DFT results

polar orthorhombic (Pca21) HfO2 with Lu on 12.5% of the cation sites and Nb on 12.5% of the cation sites (stress-free, one quasi-random Hf24Lu4Nb4O64 cell, single domain, axis 1 the long one and 3 along the polarization as counted from fluorite) was studied in r2SCAN (remark: not checked against measurements), where its d33 piezoelectric coefficient equals -1.6 pm/V, its d31 piezoelectric coefficient equals -5.8 pm/V, its d32 piezoelectric coefficient equals -2.0 pm/V, its d15 piezoelectric coefficient equals -4.4 pm/V, its d24 piezoelectric coefficient equals 8.2 pm/V and its effective piezoelectric coefficient d33,f of a clamped film along c equals -3.65 pm/V. Within r²SCAN+rVV10, one HF molecule in a-SiOC (9 at.% C, H-free, Si42C10O64 supercell) (at rest in the lowest-energy site of one cell, centered 2.61 Å from the nearest atom of the pristine glass, shortest contact H–O 1.69 Å) (remark: the glass is a bond-switching model; for the intact gas, which may also react with the glass) is found to have an ω_harm of the guest (highest mode, fixed host) of 3580 cm^-1, an ω_harm of the guest (2nd highest mode, fixed host) of 760 cm^-1, a harmonic wavenumber ν̃ of the 3rd highest guest mode in a rigid glass matrix of 630 cm^-1, a 4th highest harmonic frequency from the guest-only partial Hessian of 190 cm^-1, a 5th highest harmonic frequency from the guest-only partial Hessian of 110 cm^-1 and a 6th highest harmonic frequency from the guest-only partial Hessian of 60 cm^-1. gaseous MoF4(NH2)⁻ (triplet, anion of: amidotetrafluoromolybdenum) was studied in ωB97M-V//ωB97X-D3(BJ) (remark: the singlet is spin-contaminated, so the true gap is probably about twice this), where its S–T gap E_singlet − E_triplet (without ZPVE) equals 0.31 eV. BC3Lu3 (#63) (r2SCAN-relaxed structure, a < b < c) was studied in LAK, where its a-axis ρ₀λ figure of merit in the constant-mean-free-path approximation equals 61.6 ×10⁻¹⁶ Ω m², its (ρ₀λ)_b, constant mean free path equals 61.1 ×10⁻¹⁶ Ω m², its product of bulk resistivity and electron mean free path for current along c, with constant mean free path equals 65.9 ×10⁻¹⁶ Ω m² and its product of bulk resistivity and electron mean free path ρ0λ (constant λ, conductivity averaged over directions) equals 62.8 ×10⁻¹⁶ Ω m². the reaction CH2CHCHCH* + O* → CH2CHCHC* + OH* on Ru(10-11) was studied in rev-vdW-DF2 (remark: this method missed its lab check), where its reaction barrier referenced to the separately adsorbed reactants equals 1.13 eV. the gas-phase oxidative addition Ir(CH2CHCH2)(CO)2 + SiH2Cl2 → IrH(CH2CHCH2)(SiHCl2)(CO)2 was studied in r²SCAN-D4//ωB97X-D3(BJ) (remark: the same calculation in ωB97M-V missed its lab check on transition metals' reaction enthalpies), where its ΔrH(298 K) equals -93.3 kJ/mol. Within r²SCAN+rVV10, the etch step (*Ge)2(*GeH)GeH + CF3(g) → (*Ge)2(*GeH)Ge• + CHF3(g) (CF3• taking H) on Ge(100)(2×1) with two H atoms per dimer (one on each Ge) (A_cell = 1.28 nm²) is found to have a change in perpendicular dipole moment per cell from the starting surface to the end of the step (positive towards the vacuum, any evolved gas removed) of -0.02 e Å. Within r²SCAN molecular dynamics, one impact of a neutral 25 eV Ar atom on (100) surface of silicon, initially bare with p(2×2) buckled dimers, after addition of 10.2 chlorine atoms per square nanometer (incident along the normal, aimed at a point 0.1 Å from the highest atom, which is Cl, on a line that passes 0.10 Å from Cl 1.0 Å above the top and 1.68 Å from Si at the top, slab at 0 K, depths below the host's highest atom, negative above it) (remark: one trajectory, not a mean) is found to have a total kinetic energy of the slab atoms after 1.2 fs of 0.00 eV, a total kinetic energy of the slab atoms after 7.1 fs of 0.00 eV, a total kinetic energy of the slab atoms after 13.1 fs of 0.02 eV, a total kinetic energy of the slab atoms after 19.5 fs of 0.97 eV, a total kinetic energy of the slab atoms after 24.4 fs of 6.37 eV and a total kinetic energy of the slab atoms after 46.1 fs of 18.76 eV. the vapor-phase conversion of MoO2Br2 and CH3 into MoO2Br and CH3Br by an abstraction mechanism was studied in CCSD(T)//ωB97X-D3(BJ) (remark: the same calculation in ωB97M-V missed its lab check on transition metals' reaction enthalpies), where its ΔrH(298 K) equals 59.8 kJ/mol. Within DD-RSH-CAM, In on Si's site in Si2CN4 (Aea2) (remark: a lower state may be missing; this method missed its lab check on levels) is found to have a luminescence band width at 300 K for capture of an electron by the defect with charge 0 of 0.83 eV. An O atom (bonded to 1 In and 3 Zn; 3.32 Å from the defect) at an O vacancy (charge 0; the missing O was bonded to 1 Ga and 2 Zn; nearest metals Ga at 1.5 Å, Zn at 1.6 Å, Zn at 1.7 Å, Zn at 3.2 Å and Ga at 3.3 Å) in amorphous In-Ga-Zn-O (In:Ga:Zn = 1:1:2) was studied in r2SCAN (remark: such values missed their lab check; a learned potential made the glass), where its ¹⁷O quadrupole coupling constant (C_Q) equals -3.08 MHz and its electric-field-gradient (EFG) asymmetry η equals 0.56. The reaction [C2H5O]* + Mo(cht)(CO)3 → [C2H5O]Mo(cht)(CO)2* + CO (Mo(cht)(CO)3 = tricarbonyl(cycloheptatriene)molybdenum) at a full inhibitor layer of ethanol (bound by EtOH → C2H5O* + ½ H2; 5.9 per nm²) on bare Mo(110) (1.54 nm² cell, gas at 10 Pa) was studied in transition-state theory on r²SCAN+rVV10 (remark: not checked against measurements; a spectator ligand has slipped on or left its metal; from a constrained structure, not a true saddle; the constraint may raise the top; with estimated vibrations), where its log10 of the net rate per site in s⁻¹ at 150 °C, ignoring competing reactions equals -22.4, its log10 of the net rate per site in s⁻¹ at 250 °C, ignoring competing reactions equals -18.9 and its log10 of the net rate per site in s⁻¹ at 350 °C, ignoring competing reactions equals -16.6. the reaction SiBrCl2* → SiBrCl* + Cl* on Si-terminated hexagonal MoSi2(10-11) was studied in rev-vdW-DF2 (remark: the surface itself rearranges), where its length of the breaking Si-Cl bond in the transition state equals 2.81 Å, its abs(ν_imag) at the TS, rigid slab equals 118 cm^-1, its transition-state net Bader charge of the adsorbate equals -0.69 e and its ZPE correction to the forward barrier equals -0.03 eV. Within optB88-vdW//r²SCAN+rVV10, the reaction Ru(tmm)(CO)3 → Ru(tmm)(CO)2* + CO* (Ru(tmm)(CO)3 = tricarbonyl(trimethylenemethane)ruthenium) at a full inhibitor layer of benzotriazole (bound by benzotriazole → C6H4N3* + ½ H2; 5.0 per nm²), less one molecule per cell, on bare (100) face of TiN (in-plane cell area 1.78 nm²) (remark: not checked against measurements) is found to have a final-state energy with products adsorbed, relative to reactants at infinite separation of 1.47 eV. Bis(acetylacetonato)dioxomolybdenum adsorbed on a full inhibitor layer of acetic acid (bound by AcOH + NH2* → C2H3O2* + NH3; 4.3 per nm²) on a-Si3N4 with an areal density of 4.3 per nm² for NH2 and 4.3 per nm² for NH (in-plane cell area 1.16 nm²) was studied in transition-state theory on rev-vdW-DF2//r²SCAN+rVV10 (remark: not checked against measurements; one patch of a glass that a learned potential made; the slab has a lower form; with estimated vibrations), where its Arrhenius parameter Ea of molecular desorption at 250 °C equals 0.76 eV, its 150 °C rate constant for desorption as the intact molecule, as log10(k/s⁻¹) equals 9.5, its 250 °C rate constant for desorption as the intact molecule, as log10(k/s⁻¹) equals 11.3 and its 350 °C rate constant for desorption as the intact molecule, as log10(k/s⁻¹) equals 12.4. an isolated pair of neutral Ar and Ti atoms (lowest electronic state found, relative to the separate atoms) was studied in scalar-relativistic MP2 (remark: not checked against measurements), where its potential energy of interaction with the atoms 0.2 Å apart equals 7684.4 eV, its potential energy of interaction with the atoms 0.25 Å apart equals 4937.2 eV, its potential energy of interaction with the atoms 0.3 Å apart equals 3254.5 eV, its potential energy of interaction with the atoms 0.35 Å apart equals 2225.8 eV, its potential energy of interaction with the atoms 0.4 Å apart equals 1580.3 eV and its potential energy of interaction with the atoms 0.45 Å apart equals 1151.4 eV. Within HSE06 ΔSCF on r²SCAN+rVV10 geometries, a C atom (bonded to 3 H and N; C-N 1.45 Å; one of 2 alike) of intact adsorbed SiH(NMe2)3 on bare AlN(10-10) (coverage 1.08 per nm²) (remark: not checked against measurements; at best metastable, as a reacted form is lower) is found to have a C 1s binding energy shift with respect to C bound to 3 H and one N in gaseous tris(dimethylamino)silane of 1.33 eV. the Ga_W defect 1.5 Å below the W(100) surface was studied in r²SCAN+rVV10 on rescaled rev-vdW-DF2 geometries (remark: the same calculation in rev-vdW-DF2 missed its lab check on pure metals), where its substitution energy of Ga for W (Ga referenced to gas-phase GaH3 minus 3/2 H2, W to solid W) equals -0.65 eV and its energy of the impurity at this site relative to the same kind of site 4.6 Å deep (negative means more stable here) equals -0.16 eV. AlI* on Al-terminated Al3Ta(110) was studied in detailed balance with unit sticking on rev-vdW-DF2 (remark: this method missed its lab check on binding energies; the surface itself rearranges; some starts fell apart, so it may be short-lived), where its base-10 logarithm of the desorption rate constant in s⁻¹ at 200 °C equals -1.0, its base-10 logarithm of the desorption rate constant in s⁻¹ at 300 °C equals 2.0 and its base-10 logarithm of the desorption rate constant in s⁻¹ at 400 °C equals 4.1. Within HSE06//r²SCAN+rVV10, fluorinated cubic bixbyite In2O3(111) (initial bridging F density 3.4 nm⁻²) at an adsorbed HF coverage of 0.6 nm⁻² (1.78 nm² slab cell) is found to have a change in the vacuum level from the unmodified surface, with potentials aligned deep in the slab of -0.16 eV. Within r2SCAN, a free-standing 0.49 nm diameter [111] nanowire of Nb (Im-3m) (3 atoms per repeat, 300 K, current along the wire) (remark: not checked against measurements; magnetic here, unlike the bulk, perhaps spuriously; functionals differ widely on its moments; another spin state competes) is found to have a ballistic conductance G with a rigid -0.2 eV shift of the Fermi level of 2.89 G₀, a ballistic conductance G with a rigid -0.1 eV shift of the Fermi level of 2.25 G₀, a ballistic conductance G with a rigid +0.1 eV shift of the Fermi level of 4.03 G₀ and a ballistic conductance G with a rigid +0.2 eV shift of the Fermi level of 3.57 G₀. Ru(Me-amd)2(CO) adsorbed on Ru/Si-terminated CsCl-type RuSi(110) (Me-amd: N,N'-dimethylacetamidinate) was studied in rev-vdW-DF2, where its nearest-neighbour Ru_ads–Si_surf distance equals 2.31 Å, its minimum Ru-Ru bond length between adsorbate and surface equals 2.79 Å, its nearest-neighbour N_ads–Ru_surf distance equals 2.15 Å, its longest C-N bond length in the adsorbate equals 1.49 Å, its C-C bond length of the adsorbed species equals 1.51 Å and its Ru–N bond length in the adsorbate equals 2.14 Å. the electron-impact fragmentation of IrO(OH)2 gas into the positive ion IrO(OH)⁺ and the negative ion OH⁻ was studied in PBE0-D3(BJ)//ωB97X-D3(BJ) (remark: not checked against measurements), where its thermochemical reaction threshold ΔE(0 K) equals 11.13 eV. Within r2SCAN, an O atom (bonded to 3 In and 1 Zn; 3.48 Å from the defect) at interstitial H (charge +1; as a hydroxyl; nearest metals Zn at 2.5 Å, In at 2.7 Å, Ga at 2.8 Å, Ga at 3.0 Å and In at 3.1 Å) in amorphous In-Ga-Zn oxide (In:Ga:Zn = 3:1:2) (remark: not checked against measurements; a learned potential made the glass; the structure isn't a minimum in HSE06; without the cell's charged background, about 0.2 eV higher per unit of positive charge; with the core hole its sign may differ) is found to have an initial-state O 1s core-level shift (CLS) from the mean O binding energy in the defect-free film of 0.23 eV and an initial-state O 1s core-level shift (CLS) from the same atom's binding energy in the pristine structure of 0.12 eV. the gas-phase dissociation InMeBr2 → InBr2 + CH3 was studied in CCSD(T)//ωB97X-D3(BJ) (remark: not checked against measurements), where its bond dissociation energy at 0 K equals 2.62 eV. Within r2SCAN, CoSi2 (#225) (fluorite structure, [100] tension at a constant hydrostatic pressure of 4 GPa, other stress components relaxed, stress and strain relative to the hydrostatic state) (remark: run without spin, though a magnetic state lies lower at the highest stress; past the first instability in r2SCAN) is found to have a lateral strain in the [010] direction at 15% elongation of -4.9 %, a lateral strain in the [010] direction at 17.5% elongation of -5.6 %, a lateral strain in the [010] direction at 20% elongation of -6.2 %, a lateral strain in the [010] direction at 22.5% elongation of -6.7 %, a lateral strain in the [010] direction at 25% elongation of -7.1 % and a lateral strain in the [010] direction at 27.5% elongation of -7.5 %. the CF3C(O)2CHCO/Cu(111) adsorption system was studied in rev-vdW-DF2 (remark: this method missed its lab check), where its E_f (vs. H2O(g), CH4(g), HF(g), H2(g)) equals 8.28 eV. LaScO3 in its perovskite form (single-domain P21/m film, (001) orientation, biaxial strain of -3%, a ≤ b in pseudocubic notation, fixed cell at 0 K) was studied in r²SCAN+rVV10 with PBEsol's Born charges and ε∞ (remark: not checked against measurements), where its mean zero-frequency dielectric permittivity ε(0) equals 27.6, its out-of-plane static dielectric constant equals 34.1, its static εr (E ∥ a) equals 23.5, its static κ along the b axis equals 25.3 and its static permittivity εc equals 34.1. hydrogen interstitial in melt-quenched amorphous InGaZnO4 (270 K/ps) (charge state -1, H bonded to Ga (1.57 Å), closest O 2.37 Å away from H) was studied in r2SCAN (remark: a learned potential made the glass; this method's wavenumbers just missed their lab check), where its ω_max of H (harmonic) equals 1901 cm^-1 and its H Bader charge equals -0.46 e. Within a collision-limit estimate on r²SCAN-D4//PBE0-D3(BJ), the gas-phase reaction [ZnPh2]2 → 2 ZnPh2 (remark: not checked against measurements; the dimer is a loose pair; at the collision or kT/h limit) is found to have an upper-bound log10 k(p→∞) at 200 °C, with k in s⁻¹ of 13.0. Within ωB97M-V//PBE0-D3(BJ), the gas-phase reaction TaCl4(acac) → TaCl4 + acac (acac: acetylacetonato) (remark: not checked against measurements) is found to have an enthalpy of bond dissociation at 298 K of 401.4 kJ/mol, a ΔG_rxn at 298 K and 1 bar of 335 kJ/mol, a ΔG_rxn at 500 K and 1 bar of 290 kJ/mol and a ΔG_rxn at 700 K and 1 bar of 246 kJ/mol. C on O's site next to a vacancy of O in HfZrO4 (Pc) (polar orthorhombic phase, Hf and Zr in alternate (001) planes, charge -1, spin 1/2, on the O site with 1 Hf and 2 Zr at a mean 2.11 Å and the O site with 2 Hf and 2 Zr at a mean 2.19 Å, about C1 symmetry, nucleus: O with 2 Zr at 2.06 to 2.20 Å and 1 Hf at 2.09 Å, 3.73 Å from the atom with the most spin) was studied in r²SCAN on HSE06 geometries (remark: this charge is never the stable one), where its nuclear quadrupole coupling constant of ¹⁷O equals 1.38 MHz and its Voronoi atomic spin population ρ equals 0.036 electrons.